First-principles data

| crystal | system | functional | remark | result |
|---|---|---|---|---|
| a-La2Si2O7 | reaction Si-O + NH3 → Si-NH2 + H-O of one molecule with one Si-O bond, at one 1.64 Å bond picked for a low product, with the attacked Si bonded to 4 O, and the leaving O to 1 Si and 2 La at angles of 86° and 165° to the bond, before the molecule comes | r2SCAN+rVV10 | a learned potential made the glass | q_Bader(attacked Si) 3.21 e; net Bader charge on the departing O -1.55 e |
| non-crystalline SiC hydrogenated to 42 at.% H (cell formula Si40C44H60) | reaction Si-CH3 + HBr → Si-Br + CH4 of one molecule with one Si-CH3 bond, at one 1.88 Å bond picked for a low transition state, with the attacked Si bonded to 4 C, and the leaving C to 3 H and 1 Si at angles of 106°, 108° and 120° to the bond, at the transition state | r2SCAN+rVV10 | the glass is a bond-switching model | q_Bader(attacked Si) 2.74 e; net Bader charge on the departing C -0.67 e; AIM charge on the bromine atom from the reactant molecule -0.58 e; Bader charge of the transferred hydrogen 0.26 e |